compound	space group	system	functional	remark	surface energy σ [J m⁻²]
La2Pd2Cu(100) slab	Immm, no. 71	6.8 Å thick	PET-OMat-S (machine-learned potential)	-	0.92
Pt3Ga(101) slab	I4/mcm, no. 140	6.7 Å thick	TM	doubtful: it includes the strain energy of another functional's geometry	2.00
MoRu2Si	P4/mmm	(110) surface, 4.0 Å film	DFT-PBEsol	-	2.75
NiPt	I41/amd	(001) surface, 7.6 Å film	CHGNet 0.3.0 (machine-learned potential)	-	1.43
Sr2Bi2O2S3	C2/m	(010) surface, 4.0 Å film	DFT-HSE06	-	0.38
Cd3Hg2S2Te3	R3m	(11-20) surface, 8.8 Å film	vdW-DF2	doubtful: it includes the strain energy of another functional's geometry	0.24
Ti2TaZn6(10-10) slab	P6/mmm, no. 191	6.3 Å thick	optPBE-vdW	doubtful: it includes the strain energy of another functional's geometry	1.56
ordered HgSn0.5Si0.5As2(100) slab	I-4, no. 82	9.0 Å thick	DFT-r2SCAN	-	0.56
CuAl2Se4(101) slab	I-42m, no. 121	4.8 Å thick	DFT (LDA)	doubtful: it includes the strain energy of another functional's geometry	0.58
ordered Zr0.25Ti0.75N(100) slab	I4/mmm, no. 139	10.8 Å thick	DFT-HSE06	doubtful: it includes the strain energy of another functional's geometry	1.37
V2Ru(010) slab	Cmcm, no. 63	12.6 Å thick	DFT-PBEsol	-	2.67
Ti4SiC2S(11-20) slab	P-6m2, no. 187	6.2 Å thick	DFT (LDA)	doubtful: it includes the strain energy of another functional's geometry	2.71
HfIrCoAl(110) slab	F-43m, no. 216	6.5 Å thick	DFT-r2SCAN	doubtful: it includes the strain energy of another functional's geometry	2.30
CsBr2(100) slab	I4/mmm, no. 139	12.2 Å thick	DFT-r2SCAN	-	0.24
diyttrium carbide (Y2C)	P-3m1, no. 164	(11-20)-oriented surface, 8.9 Å thick	r2SCAN+SOC	doubtful: it includes the strain energy of another functional's geometry	1.30
Zr3AlN(110) slab	Cmcm, no. 63	6.4 Å thick	BEEF-vdW	doubtful: it includes the strain energy of another functional's geometry	2.08
TaNiAl2(110) slab	P4/mmm, no. 123	6.0 Å thick	DFT-r2SCAN	-	2.11
Cs2TeI4(101) slab	I4/mmm, no. 139	6.4 Å thick	WC	doubtful: it includes the strain energy of another functional's geometry	0.07
Fe2CoPtB2(110) slab	Fmm2, no. 42	3.7 Å thick	HISS	doubtful: it includes the strain energy of another functional's geometry	1.66
YIr2O6(11-20) slab	P-31m, no. 162	10.4 Å thick	DFT-PBEsol	not the ground state; doubtful	1.37
Rh6NiAl5(010) slab	Cmmm, no. 65	18.8 Å thick	SevenNet-l3i5 (machine-learned potential)	-	1.76
Nb2S	C2/m	(100) surface, 20.4 Å film	PET-OMat-S (machine-learned potential)	-	0.95
FeNi4(100) slab	C2/m, no. 12	3.6 Å thick	DFT-PBEsol	-	2.70
NbPd7(100) slab	I4/mmm, no. 139	5.9 Å thick	PET-MAD-S 1.6 (machine-learned potential)	-	1.99
ordered In0.75Ga0.25N(11-20) slab	R-3m, no. 166	4.8 Å thick	PET-MAD-S 1.6 (machine-learned potential)	-	1.86
magnesium zirconate (MgZrO3)	R-3, no. 148	(0001)-oriented surface, 9.4 Å thick	MACE-MPA-0 (machine-learned potential)	-	1.22
MnNiN2	I-42d	(110) surface, 9.0 Å film	DFT-PBEsol	-	1.48
Hf2TiCrN4(100) slab	I-4m2, no. 119	8.8 Å thick	WC	doubtful: it includes the strain energy of another functional's geometry	1.52
Pd6CuZn2(100) slab	Fmmm, no. 69	4.0 Å thick	PET-OMAD-S (machine-learned potential)	-	1.71
Ta3Ru4Al(11-20) slab	R-3m, no. 166	4.4 Å thick	DFT-HSE06	doubtful: it includes the strain energy of another functional's geometry	2.47
MnCo5(110) slab	P4/mmm, no. 123	5.2 Å thick	HSE03	doubtful: it includes the strain energy of another functional's geometry	1.12
SrAgZn2In(100) slab	Imm2, no. 44	4.3 Å thick	HISS	doubtful: it includes the strain energy of another functional's geometry	0.76